## CdBi₂HfO₆ [R3, rhombohedral], lattice parameters set to MgBi₂HfO₆ values
r²SCAN results
remark: without LO-TO splitting
highest zone-center phonon: 709 cm-1

## InAlTe₃ [P2₁/m, monoclinic]
GGA-PBEsol results
remark: without LO-TO splitting
highest zone-center phonon: 385 cm-1

## MgHfBi [P4/nmm, tetragonal]
GGA-PBEsol results
remark: without LO-TO splitting
highest zone-center phonon: 229 cm-1

## Ca4TeSeF4 [Cmmm], +2% biaxial strain in the (001) plane
r²SCAN results
remark: without LO-TO splitting
highest zone-center phonon: 376 cm-1

## Hg3Cd2Se5 [R3m]
r²SCAN results
remark: without LO-TO splitting
highest zone-center phonon: 186 cm-1

## TlCdFBr₂ [P2₁/m, monoclinic], (001) biaxial strain, ε = -1%
r2SCAN+rVV10 results
remark: without LO-TO splitting
highest zone-center phonon: 334 cm-1

## LuMgNO [P4/mmm, tetragonal]
GGA-PBEsol results
remark: without LO-TO splitting
highest zone-center phonon: 519 cm-1

## ordered Cd₀.₂₅Zn₀.₂₅Hg₀.₅S₀.₂₅Te₀.₇₅ [Amm2, orthorhombic], (001) biaxial strain, ε = -2.4%
GGA-PBEsol results
remark: without LO-TO splitting
highest zone-center phonon: 238 cm-1

## Al4Pt2GaSi [P-6m2]
PET-OMAD-S (machine-learned potential) results
remark: without LO-TO splitting
highest zone-center phonon: 399 cm-1

## Si₆CSn₂Ge₃ [C2, monoclinic], +1.6% biaxial strain in (001), no Poisson relaxation
GGA-PBEsol results
remark: without LO-TO splitting
highest zone-center phonon: 621 cm-1

## SnTi₃C₂Ge₂ [Pmm2, orthorhombic]
GGA-PBEsol results
remark: without LO-TO splitting
highest zone-center phonon: 650 cm-1

## KSbS2 [C2/c], -1.5% uniaxial strain along [010]
r²SCAN results
remark: without LO-TO splitting
highest zone-center phonon: 334 cm-1